Calculated properties

PBEsol on HSE06 geometries gives a Sn substitutional on Ga adjacent to a Fe substitutional on Ga (Sn_Ga–Fe_Ga) in Ga1 N1 (charge 0, spin 2, about Cs symmetry, nucleus: Ga with 4 N at 1.91 to 1.98 Å, 3.27 Å from the atom with the most spin, mean of 2 alike) a ⁶⁹Ga quadrupolar coupling constant CQ of 16.8 MHz and an atomic spin population (Voronoi partitioning) of 0.008 electrons.

r2SCAN meta-GGA predicts that a vacant O site adjacent to a Ca substitutional on Hf (Va_O–Ca_Hf) in monoclinic HfO2 (at the O site with 3 Hf neighbors (average distance 2.08 Å), spin moment 0 μB in the +2 charge state and 1 μB in the +1 charge state, with the +1 charge state in a metastable structure) (remark: one charge is never the lowest (negative U)) has a mass-weighted atomic displacement between the relaxed +2 and +1 charge states of 6.39 amu^½ Å and a largest single-atom relaxation between charge states +2 and +1 of 1.24 angstrom.

binary-encounter-Bethe (BEB) theory on G0W0 levels//ωB97X-D3(BJ) predicts that gaseous TeHBr (name: bromohydridotellurium) (remark: not checked against measurements) has a Maxwell-averaged electron ionisation rate coefficient ⟨σv⟩ at Te = 2 eV of 6.4e-16 m³/s, a Maxwell-averaged electron ionisation rate coefficient ⟨σv⟩ at Te = 3 eV of 4.2e-15 m³/s, a Maxwell-averaged electron ionisation rate coefficient ⟨σv⟩ at Te = 5 eV of 2.2e-14 m³/s and a Maxwell-averaged electron ionisation rate coefficient ⟨σv⟩ at Te = 10 eV of 9.4e-14 m³/s.

optB88-vdW//rev-vdW-DF2 predicts that the decomposition of SiH3CH3* to SiH2CH3* + H* over silicon-terminated tetragonal WSi2(112) with preadsorbed bromine (6.4 atoms/nm²) (lateral cell area: 1.24 nm²) (remark: the same calculation in rev-vdW-DF2 missed its lab check on clean surfaces' barriers; the surface itself rearranges; the layer has a lower arrangement that the search missed) has an intrinsic activation energy of the surface step, from the adsorbed reactant of 1.04 eV.